Simulation summary

compound  space group  system  method  remark  result  expt.
beta-Si₃N₄  P6₃/m, no. 176  Pd-for-Si substitution (Pd_{Si}), charge -2, spin 1, about Cs symmetry, nucleus: N with 3 Si at 1.74 to 1.76 Å, 3.0 Å from the atom with the most spin  HSE06  -  nitrogen-14 hyperfine interaction tensor eigenvalue closest to zero 1.55 MHz; ¹⁴N principal hyperfine coupling constant (middle by magnitude) 1.64 MHz; principal ¹⁴N hyperfine coupling constant of largest magnitude 4.21 MHz; core-polarization correction to the ¹⁴N Fermi-contact hyperfine coupling -0.72 MHz  -
an O vacancy near the interface of HfO2 on GaN(0001)  -  1.9 Å into the amorphous HfO2 from interface 2, the N face, (000-1), of GaN against HfO2, at a site bonded to 2 Hf  TASK  one site in one model; a metastable level in HSE06; the same calculation in HSE06 missed its lab check  E(0/-1) − EV, with EV of GaN 3.11 eV  -
Sc,H-codoped polar orthorhombic Hf₀.₅Zr₀.₅O₂ (Pca2₁) with Sc on 6.25% of cation sites and H on 3.12% of anion sites  -  stress-free, one SQS (Hf₁₅Zr₁₅Sc₂O₆₂H₂), homogeneous switching, polar layers become spacers and spacers become polar  r2SCAN  not checked against measurements  ΔE(reversed − initial), same dopant site occupancy 19.7 meV per formula unit; spontaneous polarization Ps (half the switched charge along c) 50.3 μC/cm²  -
amorphous phase of As₂Se₃  -  one H2 molecule  PBE0-D3(BJ) on r2SCAN+rVV10 geometries  not checked against measurements; a learned potential made the glass; in some cells a lower path may be missing, or the top is approximate, as no saddle converged  median of ETS − E_gas for permeation over 5 cells (TS: highest point of the easiest path through the glass, gas: free-gas reference state) 0.39 eV; median diffusion barrier over 5 cells (highest point on the lowest-barrier path through the glass, relative to the lowest-energy site) 0.53 eV  -
amorphous In-Ga-Zn-O (In:Ga:Zn = 1:3:6)  -  O atom (neighbours Ga at 1.86 Å (which has 4 O), Ga at 1.88 Å (4 O), Zn at 2.02 Å (4 O), Zn at 2.18 Å (4 O); H at 2.25 Å; 2.25 Å from the defect) at interstitial H (charge -1; as H on metal; nearest metals Zn at 1.7 Å, Ga at 1.9 Å, Zn at 2.1 Å, Ga at 2.4 Å and Zn at 2.9 Å)  HSE06 on r2SCAN geometries  such values missed their lab check; a learned potential made the glass; usually not the lowest form at this charge  ¹⁷O C_Q 3.37 MHz; electric field gradient asymmetry parameter 0.38  -
freestanding rutile-type GeO₂ (P42/mnm) nanosheet with (110) faces and a thickness of 6 cation layers  -  2×1 cell, bare, doped with 2 N for O and 1 O vacancy per 36 Å² cell, dopants in the middle layers  r2SCAN+rVV10  not checked against measurements; the k-mesh can miss a band edge  energy from the valence band maximum to the vacuum level (average of both surfaces) 8.07 eV; E_vac − E_CBM averaged over both faces 6.21 eV; calculated band gap Eg (counting any surface states) 1.87 eV  -
antipolar orthorhombic (Pbca) HfO₂ doped with 12.5 cat.% Tb, charge-compensated by oxygen vacancies on 3.12% of the O sites  -  zero pressure, one Hf₂₈Tb₄O₆₂ SQS  HSE06 on r2SCAN+rVV10 geometries  not checked against measurements; 4f levels left out  highest occupied level relative to that of the polar Pca2_1 phase, aligned at the anions -0.06 eV; E_CBM − E_CBM(polar Pca21 phase), aligned at the anions -0.03 eV  -
diamond cubic Si  Fd3̄m, no. 227  substitutional Pd impurity (Pd_{Si})  r2SCAN with HSE06 band edges  less sure for a partly filled d or f shell; a charge may not be stable  (+2/+1) level relative to the valence band maximum 0.02 eV; (+2/+1) level's depth below the conduction band minimum 1.12 eV  Si (Fd-3m): defect level above the valence band = 0.08 eV (for Pd, double donor, substitutional)
H absorbed interstitially below the ferromagnetic Ni(111) surface  -  adsorbate density 10.5 H nm⁻² (5/cell), lowest-energy position of the weakest-bound atom for depths from 2.15 to 4.3 Å, remaining adsorbates on the surface  rev-vdW-DF2  -  max. host atom displacement (combined effect of all H in the cell) 0.09 Å; host deformation energy E_def (per cell, all H atoms combined) 0.12 eV  -
Al3 Ni2  P3̄m1, no. 164  Mg diffusing by the vacancy mechanism, starting from an Mg_Ni–V_Ni pair, whose minimum-energy arrangement puts Mg on the Al sublattice  optB86b-vdW on r2SCAN geometries  not checked against measurements; the host rearranges differently round the pair and the lone vacancy  solute–vacancy binding energy (positive = attractive) 0.44 eV  -
bare Re(0001)  -  reaction H2O → OH* + H* (dissociative adsorption), 1.05 nm² cell  rev-vdW-DF2//r2SCAN+rVV10  r2SCAN+rVV10 missed its lab check on barriers  activation barrier relative to the adsorbed state 0.73 eV; apparent activation energy (TS relative to the separated reactants) 0.16 eV; reverse activation barrier Ea(rev) 1.59 eV  -
SiFI₃ on Co/Si-terminated CoSi₂(110)  -  -  rev-vdW-DF2  this method missed its lab check  chemisorption or physisorption energy (negative if bound) -1.04 eV; formation energy ΔEf with respect to gaseous HF, SiH₄, HI and H₂ -4.21 eV  -
thermal (non-plasma) ALD of MoSi₂ on the Mo/Si-terminated tetragonal MoSi₂(110) surface, MoF₅ first, then Si₂H₆  -  doses: 10 Pa for 2 s then 100 Pa for 10 s, with 5 s purges  a mean-field microkinetic model on optB88-vdW//rev-vdW-DF2 (worse than guessing on published processes)  this model missed its lab check; growth from the precursor alone may be false; some by-products' volatility is assumed; self-limited growth; the amount may depend on the film's assumed reach  net growth per cycle (GPC) of Mo at 300 °C 6.3 atoms/nm²; net growth per cycle (GPC) of Si at 300 °C 13 atoms/nm²; net growth per cycle (GPC) of Mo at 400 °C 15 atoms/nm²; net growth per cycle (GPC) of Si at 400 °C 30 atoms/nm²  -
bare, unpassivated (1̄11) surface of the monoclinic polymorph of HfO₂  -  S atom (bonded to 2 C, and to Hf of the surface) of intact adsorbed thiophene, adsorbate coverage of 0.76 per nm²  r2SCAN+rVV10  -  minimum bond distance r_min(S–C) 1.72 Å; longest S–C bond length 1.73 Å; S(adsorbate)-Hf(surface) bond distance 3.07 Å; height h above the top non-H atom of the adsorbate-free slab 1.6 Å  -
gaseous Rh(EtCp)(CO)  -  name: carbonyl(ethylcyclopentadienyl)rhodium  binary-encounter-Bethe (BEB) theory on G0W0 levels//ωB97X-D3(BJ)  not checked against measurements; a ground state's spin is unsure  total electron-impact ionization cross section at the peak 28.4 Å²; peak position of the electron-impact ionization cross section 74 eV  -
bromellite (BeO)  -  vacancy-mediated Na diffusion on the Be sublattice, path: the lowest for long-range travel within one plane, charge -3  PBEsol  the pair may not be bound; not checked against measurements  lowest eigenvalue of the saddle-point elastic dipole tensor relative to the orientation-averaged ground state (positive for lattice expansion) -4.0 eV; second-largest eigenvalue of the migration dipole tensor P_sad − ⟨Pgs⟩, ground state averaged over its orientations, positive sign for dilation 3.1 eV; largest principal value of the saddle-point elastic dipole tensor relative to the orientationally averaged ground-state dipole tensor (positive for lattice expansion) 8.9 eV  -
the reaction cyclo[CH(O)CH2CH2CHCHCH2CH2CH]* → cyclo[CCH(O)CH2CH2CHCHCH2CH2]* + H* on Rh(100)  -  -  optB88-vdW//rev-vdW-DF2  the same calculation in rev-vdW-DF2 missed its lab check  energy barrier for the surface reaction from the adsorbed initial state 0.10 eV  -
gaseous S(NEt2)2  -  name: bis(diethylamido)sulfur  ωB97M-V//ωB97X-D3(BJ)  -  energy of the relaxed cation relative to the cation at the neutral geometry -1.15 eV  -
(100)-oriented TiN with a clean surface  -  etch step *NH2 + *NH → *N + NH3(g) (NH3 forming from NH2 and a neighbouring NH; once the site has reacted with 3 HF), 1.16 nm² surface cell  rev-vdW-DF2//r2SCAN+rVV10  not checked against measurements; a higher saddle may lie on the way; the initial surface may have a lower form; the reference surface relaxed to a lower form; the saddle covers only a later part of the step; the saddle covers only part of the step  reverse activation barrier relative to the adsorbed products 1.44 eV  -
one tungsten adatom on a 1×1 commensurate ruthenium overlayer two atomic layers thick on Cu(111)  -  -  PBEsol  not checked against measurements; the adatom is partly embedded, or the surface buckles under it; probably depends on the cell's size; the added element's arrangement is assumed  minimum activation energy for surface diffusion by hopping 0.718 eV  -
N on Ge's site with added H near the interface of pseudomorphic Si0.5Ge0.5 on Si(001)  -  3.1 Å into the Si0.5Ge0.5 from interface 1  HISS  one site in one model; the passivant doesn't stay bonded at the defect; not checked against measurements  H binding energy at fixed charge state q = 0 (free-atom reference, positive = bound) 2.72 eV; hydrogen binding energy referenced to the free atom (Fermi energy at the Si₀.₅Ge₀.₅ valence-band maximum, positive if favourable) 2.67 eV; binding energy relative to an isolated H atom with the Fermi level at midgap of Si₀.₅Ge₀.₅ (positive = bound) 2.72 eV  -
amorphous In-Ga-Zn-O (In:Ga:Zn = 3:1:2)  -  O atom (bonded to 3 In and 1 Zn; 2.99 Å from the defect) at interstitial H (charge -1; as H on metal; nearest metals In at 1.9 Å, In at 2.0 Å, Zn at 2.3 Å, Zn at 2.8 Å and In at 3.2 Å)  r2SCAN  not checked against measurements; a learned potential made the glass; usually not the lowest form at this charge; without the cell's charged background, about 0.2 eV higher per unit of positive charge; with the core hole its sign may differ  initial-state oxygen 1s core-electron binding energy minus its mean value in the film without defects -0.19 eV; O 1s binding energy shift without final-state effects, relative to the same atom in the absence of the defect -0.04 eV  -
single Ru atom adsorbed on monolayer MoTe₂  -  -  r2SCAN+rVV10  the adatom is metastable, as it's lower once it enters or rearranges the surface  adatom–Te bond length (shortest) at the most stable site 2.50 Å; height above the topmost atom of the clean surface at the most stable adsorption site 1.18 Å; q_Bader at the most stable adsorption site -0.09 e; abs(μ_spin) on the adatom (Hirshfeld, lowest site) 1.33 μ_B  -
amorphous In-Ga-Zn-O (In:Ga:Zn = 1:4:1)  -  O atom (bonded to 1 Ga and 2 Zn at 1.84 to 1.91 Å), sample 8, generated by quenching, no defect introduced  r2SCAN  such values missed their lab check; a learned potential made the glass  ¹⁷O C_Q 4.44 MHz; electric field gradient asymmetry parameter 0.34  -